Relaxed structures from a DFT study of the ligand transfer O* + CH3COCl → O-CO(CH3)* + Cl*, which hands Cl to a top Zn atom (originally bonded to 3 O) on bare wurtzite ZnO(10-10)

They can include metastable forms and reference structures, such as a clean host or a free molecule. Learned potentials proposed many of the starting structures, and made any amorphous part.

A slab (C2ClH3O65Zn64), relaxed in r2SCAN+rVV10 with the first 64 atoms held:
135
Lattice="12.232 0 0 -5.4269 10.9622 0 0 0 27.5" pbc="T T F"
O 2.527 0.332 6
O 8.643 0.332 6
O 4.228 3.072 6
O 10.344 3.072 6
O -0.187 5.813 6
O 5.929 5.813 6
O 1.514 8.554 6
O 7.63 8.554 6
Zn 0.992 1.289 6.344
Zn 7.108 1.289 6.344
Zn 2.693 4.03 6.344
Zn 8.809 4.03 6.344
Zn -1.722 6.77 6.344
Zn 4.394 6.77 6.344
Zn -0.02 9.511 6.344
Zn 6.096 9.511 6.344
Zn 3.892 1.382 6.815
Zn 10.008 1.382 6.815
Zn -0.522 4.123 6.815
Zn 5.593 4.123 6.815
Zn 1.179 6.863 6.815
Zn 7.295 6.863 6.815
Zn -3.236 9.604 6.815
Zn 2.88 9.604 6.815
O 5.562 0.35 6.964
O 11.678 0.35 6.964
O 1.147 3.091 6.964
O 7.263 3.091 6.964
O 2.848 5.832 6.964
O 8.964 5.832 6.964
O -1.566 8.572 6.964
O 4.55 8.572 6.964
O 3.349 1.715 8.765
O 9.465 1.715 8.765
O -1.066 4.455 8.765
O 5.05 4.455 8.765
O 0.635 7.196 8.765
O 6.751 7.196 8.765
O -3.779 9.936 8.765
O 2.336 9.936 8.765
Zn 6.102 0.01 8.878
Zn 12.218 0.01 8.878
Zn 1.687 2.75 8.878
Zn 7.803 2.75 8.878
Zn 3.389 5.491 8.878
Zn 9.505 5.491 8.878
Zn -1.026 8.231 8.878
Zn 5.09 8.231 8.878
Zn 3.021 0.02 9.675
Zn 9.136 0.02 9.675
Zn 4.722 2.76 9.675
Zn 10.838 2.76 9.675
Zn 0.307 5.501 9.675
Zn 6.423 5.501 9.675
Zn 2.008 8.242 9.675
Zn 8.124 8.242 9.675
O 0.285 1.722 9.758
O 6.401 1.722 9.758
O 1.986 4.463 9.758
O 8.102 4.463 9.758
O -2.428 7.203 9.758
O 3.688 7.203 9.758
O -0.727 9.944 9.758
O 5.389 9.944 9.758
O 5.877 5.83 11.536
O 7.608 8.576 11.542
O 2.504 0.307 11.587
O 8.607 0.379 11.56
Zn 0.835 1.368 11.634
Zn 6.915 1.387 11.625
O 4.224 3.1 11.594
O 10.321 3.075 11.553
Zn 2.528 4.129 11.634
Zn 8.659 4.105 11.604
O -0.216 5.821 11.563
Zn -1.88 6.882 11.631
Zn 4.215 6.89 11.641
O 1.462 8.579 11.558
Zn 5.929 9.603 11.637
Zn -0.223 9.621 11.658
Zn -0.508 4.091 12.449
Zn 7.309 6.847 12.396
Zn 1.175 6.866 12.448
Zn 2.857 9.626 12.433
Zn 3.879 1.379 12.455
Zn 10.055 1.367 12.455
O 1.161 3.072 12.53
O 7.237 3.123 12.527
Zn 5.577 4.19 12.515
O 8.969 5.789 12.524
O 4.517 8.595 12.527
Zn -3.274 9.566 12.539
O 11.699 0.328 12.552
O 5.559 0.359 12.577
O 2.849 5.825 12.55
O -1.58 8.56 12.576
O 6.773 7.17 14.208
O 9.44 1.731 14.323
Zn 7.722 2.591 14.315
O -1.072 4.474 14.321
O 3.32 1.709 14.376
Zn -2.654 5.595 14.373
O 0.631 7.214 14.365
Zn 5.137 8.243 14.444
O 2.317 9.956 14.357
Zn 6.068 0.011 14.537
Zn 12.21 0.04 14.522
Zn 1.619 2.741 14.489
O 5.152 4.5 14.479
Zn 3.393 5.482 14.483
Zn -1.073 8.233 14.54
O -3.822 9.871 14.454
Zn 0.486 5.393 14.948
Zn 2.21 8.135 14.947
Zn 3.889 10.884 14.946
Zn 4.83 2.681 14.991
Zn -2.287 10.857 14.998
O 0.226 1.752 15.299
Zn -1.349 2.747 15.251
O 2.027 4.433 15.288
O -2.455 7.185 15.327
O 3.757 7.182 15.261
Zn 8.123 8.108 15.311
O -0.725 9.934 15.343
O 5.409 9.925 15.296
O 6.397 1.741 15.351
Zn 6.355 5.7 15.396
O 8.126 4.398 15.505
C 8.558 3.87 16.639
O 9.697 3.398 16.751
Cl 6.858 7.09 17.151
H 6.615 3.569 17.449
C 7.617 3.827 17.794
H 7.573 4.819 18.248
H 7.961 3.102 18.525
